DFT results

[PET-OMat-S (machine-learned potential)] CaNi2Sb2 (C2/m): ΔE relative to I4/mmm = -14.36 meV atom⁻¹
[SCAN] Ir₃Au (P4/mmm) (remark: doubtful: it includes the strain energy of another functional's geometry): ΔE relative to I4/mmm = -173.2 meV atom⁻¹
[MACE-MPA-0 (machine-learned potential)] CaO2 (Fm-3m): ΔE relative to I4/mmm = 401.1 meV atom⁻¹
[LDA] zincblende stannous telluride (remark: doubtful: it includes the strain energy of another functional's geometry): ΔE relative to I4/mmm = 302.9 meV atom⁻¹